Calculated properties

Calculations on a monoclinic Pd$_8$Au$_2$Te(110) slab (C2/m) (film thickness 3.9 Å) with r²SCAN+SOC yield a work function φ of 4.86 eV.

With HSE06 hybrid DFT, we obtain for the (100) surface of Au4Cu3 (I4/mmm) (5.8 Å film) a work function φ of 4.70 eV.

Calculations on a hexagonal NbNi$_3$(0001) slab (P6$_3$/mmc) (film thickness 8.5 Å) with r2SCAN meta-GGA yield a work function φ of 4.86 eV.

Calculations on a monoclinic Ir$_2$Rh$_3$(010) slab (P2$_1$/m) (film thickness 3.8 Å) with r²SCAN+SOC yield a work function φ of 5.32 eV.

With HSE06 hybrid DFT, we obtain for an orthorhombic Hf$_2$AlSi$_2$(100) slab (Immm) (film thickness 9.6 Å) a work function φ of 4.42 eV.

Calculations on a rhombohedral Mg$_5$Y(10$\bar{1}$0) slab (R32) (film thickness 6.4 Å) with vdW-DF-C09 yield a work function φ of 3.00 eV.

Calculations on a cubic Rh$_3$Sn(111) slab (Pm$\bar{3}$m) (film thickness 6.8 Å) with rev-vdW-DF2 yield a work function φ of 4.88 eV.

With N12, we obtain for a tetragonal Ca$_3$Zn$_2$Ga(110) slab (P4/mmm) (film thickness 7.6 Å) a work function φ of 2.85 eV.

Calculations on a tetragonal Y$_3$Pt$_2$Ni(110) slab (P4/mmm) (film thickness 12.1 Å) with r2SCAN meta-GGA yield a work function φ of 3.26 eV.

With DFT (PBEsol), we obtain for the (100) surface of TiMnSb (Pnma) (13.4 Å film) (remark: doubtful) a work function φ of 3.56 eV.

With DFT (PBEsol), we obtain for a monoclinic V$_9$Mo$_2$(110) slab (C2/m) (film thickness 7.9 Å) a work function φ of 4.13 eV.

Calculations on a trigonal BaSrPt(11$\bar{2}$0) slab (P3m1) (film thickness 11.0 Å) with r2SCAN meta-GGA yield a work function φ of 2.42 eV.